- YHBrI (P63mc), sheet, 4 layers: r²SCAN+D3(BJ) cleavage energy E$_{cl}$ 0.25 J/m^2
- InSbTe$_{3}$ (Pnma, No. 62), two-dimensional crystal, 3 layers: rVV10 cleavage energy E$_{cl}$ 0.36 J/m^2
- Mo2S3Te (P2/m), sheet, 1 layer: r²SCAN+D3(BJ) cleavage energy E$_{cl}$ 0.45 J/m^2
- CrAlSe3 (Cmc21), sheet, 2 layers: r²SCAN+rVV10 cleavage energy E$_{cl}$ 0.30 J/m^2
- Zr$_{3}$S$_{2}$Se$_{4}$ (C2/m, No. 12), two-dimensional crystal, 1 layer: SevenNet-0+D3(BJ) (machine-learned potential) cleavage energy E$_{cl}$ 0.43 J/m^2
- strontium iodide (SrI$_{2}$) (R$\bar{3}$m, No. 166), two-dimensional crystal, 3 layers: r²SCAN+D4 cleavage energy E$_{cl}$ 0.12 J/m^2
- AsNbO$_{4}$ (P$\bar{1}$, No. 2), two-dimensional crystal, 2 layers: rVV10 cleavage energy E$_{cl}$ 0.36 J/m^2
- MgPSe$_{3}$ (R$\bar{3}$, No. 148), two-dimensional crystal, 3 layers: HSE06+D3 cleavage energy E$_{cl}$ 0.21 J/m^2
- NiTeS (P3m1, No. 156), two-dimensional crystal, 1 layer: DFT-LDA cleavage energy E$_{cl}$ 0.84 J/m^2
- Sn3ZnO4 (Amm2), sheet, 2 layers: SevenNet-0+D3(BJ) (machine-learned potential) cleavage energy E$_{cl}$ 0.40 J/m^2
- antimony trisulfide (Sb$_{2}$S$_{3}$) (P$\bar{1}$, No. 2), two-dimensional crystal, 2 layers: r²SCAN+D3(BJ) cleavage energy E$_{cl}$ 0.32 J/m^2
- PdNb2Te6 (C2/m), sheet, 2 layers: r²SCAN+D3(BJ)-ATM cleavage energy E$_{cl}$ 0.35 J/m^2
- MnPt$_{3}$O$_{8}$ (R$\bar{3}$m, No. 166), two-dimensional crystal, 2 layers: rVV10 (remark: not the ground state) cleavage energy E$_{cl}$ 0.48 J/m^2
- HfZrS2Te2 (P2/m), sheet, 2 layers: MACE-MPA-0+D3(BJ) (machine-learned potential) cleavage energy E$_{cl}$ 0.36 J/m^2
- Sn$_{2}$SSe$_{3}$ (R$\bar{3}$m, No. 166), two-dimensional crystal, 1 layer: r²SCAN+D3(BJ) cleavage energy E$_{cl}$ 0.27 J/m^2
- Bi$_{2}$Sb$_{2}$S$_{3}$Te$_{3}$ (Pm, No. 6), two-dimensional crystal, 1 layer: PET-OMat-S+D3(BJ) (machine-learned potential) cleavage energy E$_{cl}$ 0.34 J/m^2